Simulation summary

alpha-CdSO4 (space group Pmn21), +1.5% biaxial strain in the (001) plane
functional: PET-OMAD-S (machine-learned potential)
lowest q = 0 optical phonon frequency ν_opt (minus sign if imaginary): 63.59 cm^-1

In1 P1, under uniaxial strain of -2% in the [110] direction
functional: PBE
lowest q = 0 optical phonon frequency ν_opt (minus sign if imaginary): 283.7 cm^-1

Ag1 Ga1 Se1 Te1 (space group #69)
functional: MACE-MPA-0 (machine-learned potential)
lowest q = 0 optical phonon frequency ν_opt (minus sign if imaginary): -59.52 cm^-1

wurtzite BN, +2.4% (0001) biaxial strain, out-of-plane dimension fixed
functional: non-SCC DFTB (tight binding)
lowest q = 0 optical phonon frequency ν_opt (minus sign if imaginary): 454.9 cm^-1

Mn2 O6 Sc1 Y1 (space group #164)
functional: PET-OMat-S (machine-learned potential)
lowest q = 0 optical phonon frequency ν_opt (minus sign if imaginary): -38.78 cm^-1

In3 O6 Sc1 (space group #146)
functional: PBE
lowest q = 0 optical phonon frequency ν_opt (minus sign if imaginary): 124.2 cm^-1

In1 Na2 Sn1 (space group #216)
functional: PBEsol
lowest q = 0 optical phonon frequency ν_opt (minus sign if imaginary): 82.55 cm^-1

Ga1 Ge1 O7 Sc1 Si1 (space group #1), -2% biaxial strain parallel to (001)
functional: r2SCAN
lowest q = 0 optical phonon frequency ν_opt (minus sign if imaginary): 111.1 cm^-1
average ε_∞: 3.461
direction-averaged n(0): 1.860

Hg1 Pb1 S1 Se1 (space group #156)
functional: PET-MAD-S 1.6 (machine-learned potential)
lowest q = 0 optical phonon frequency ν_opt (minus sign if imaginary): 14.83 cm^-1

ZrPCl (space group P3m1), +2.4% biaxial strain in the (0001) plane
functional: LDA
lowest q = 0 optical phonon frequency ν_opt (minus sign if imaginary): 140.0 cm^-1

Al1 Hf1 Zr2 (space group #225)
functional: PBE
lowest q = 0 optical phonon frequency ν_opt (minus sign if imaginary): 111.9 cm^-1

Sn (space group #194)
functional: LDA
lowest q = 0 optical phonon frequency ν_opt (minus sign if imaginary): 30.00 cm^-1

Al1 Cu1 (space group #187), under uniaxial strain of -1.5% in the [0001] direction
functional: PBE
lowest q = 0 optical phonon frequency ν_opt (minus sign if imaginary): 179.4 cm^-1

CuAu-ordered GaSb0.5As0.5 (space group #115), -0.8% biaxial strain parallel to (100)
functional: PET-OMat-S (machine-learned potential)
lowest q = 0 optical phonon frequency ν_opt (minus sign if imaginary): 64.36 cm^-1

C1 S1 Ta2 (space group #166), -3.6% (10-10) biaxial strain, out-of-plane dimension fixed
functional: PET-OMAD-S (machine-learned potential)
lowest q = 0 optical phonon frequency ν_opt (minus sign if imaginary): 155.7 cm^-1

O3 Rh2 (space group #167), +2% biaxial strain parallel to (0001)
functional: PET-OMat-S (machine-learned potential)
lowest q = 0 optical phonon frequency ν_opt (minus sign if imaginary): 183.4 cm^-1

hawleyite (CdS), +2% strain along the [001] axis, no transverse cell relaxation
functional: PBEsol
lowest q = 0 optical phonon frequency ν_opt (minus sign if imaginary): 224.8 cm^-1

ordered In0.5Ga0.5S (space group #187)
functional: PBE+D3(BJ)
lowest q = 0 optical phonon frequency ν_opt (minus sign if imaginary): 27.25 cm^-1

Ti3Al (space group P63/mmc), -0.75% biaxial strain in the (0001) plane
functional: r2SCAN
lowest q = 0 optical phonon frequency ν_opt (minus sign if imaginary): 157.7 cm^-1

baddeleyite TiO2
functional: MACE-MPA-0 (machine-learned potential)
lowest q = 0 optical phonon frequency ν_opt (minus sign if imaginary): 98.68 cm^-1

AuCu3-type YSn3 (space group Pm-3m), -3.6% uniaxial strain along [111]
functional: r2SCAN
lowest q = 0 optical phonon frequency ν_opt (minus sign if imaginary): 63.95 cm^-1

Cl6 Cs1 Rb1 Ti1 (space group #216)
functional: SevenNet-0 (machine-learned potential)
lowest q = 0 optical phonon frequency ν_opt (minus sign if imaginary): 27.44 cm^-1

Se2 Sn1, 2D sheet, ε_yy = +2.4%, other strain components zero, y in-plane and ⊥ shortest lattice vector
functional: PBE
lowest q = 0 optical phonon frequency ν_opt (minus sign if imaginary): 102.5 cm^-1

In1 Li1 Se1 (space group #123)
functional: MACE-MPA-0 (machine-learned potential)
lowest q = 0 optical phonon frequency ν_opt (minus sign if imaginary): -41.22 cm^-1